First-principles data

## Ba3B2N4 (P212121)
r2SCAN shifted to the HSE06 gap results
n (E ∥ a, λ = 589 nm): 2.07
refractive index along the b axis at 589 nm: 2.24
c-axis refractive index at 589 nm: 2.03

## CsHgPuS3 (Cmcm)
r2SCAN+rVV10 shifted to the HSE06 gap results
n (E ∥ a, λ = 589 nm): 2.55
refractive index along the b axis at 589 nm: 2.25
c-axis refractive index at 589 nm: 2.63

## RbAgYCl6 (C2)
r2SCAN+rVV10 shifted to the HSE06 gap results
index of refraction at 589 nm along a principal axis tilted 35° from a: 1.57
refractive index at 589 nm at 39° to the c axis: 1.96
refractive index along the b axis at 589 nm: 2.05

## K4Ce3S8 (R-3m)
r2SCAN+rVV10 shifted to the HSE06 gap results
refractive index at 589 nm (E ⊥ c): 2.66
c-axis refractive index at 589 nm: 2.23

## Y7PtBr12 (R-3)
r2SCAN+rVV10 shifted to the HSE06 gap results
refractive index at 589 nm (E ⊥ c): 2.87
c-axis refractive index at 589 nm: 1.79

## C12H18N4O6 (P21/c)
r2SCAN+rVV10 shifted to the HSE06 gap results
index of refraction at 589 nm along a principal axis tilted 37° from a: 1.58
refractive index along the b axis at 589 nm: 1.90
refractive index at 589 nm at 44° to the c axis: 2.09

## BaSbS2F (P-1)
r2SCAN+rVV10 shifted to the HSE06 gap results
refractive index at 589 nm at 20° to the c axis: 2.38
refractive index at 589 nm for light polarized at 3° to b: 2.47
index of refraction at 589 nm along a principal axis tilted 16° from a: 2.72

## α-Y2TiO5
r2SCAN shifted to the HSE06 gap results
n (E ∥ a, λ = 589 nm): 2.00
refractive index along the b axis at 589 nm: 1.99
c-axis refractive index at 589 nm: 2.01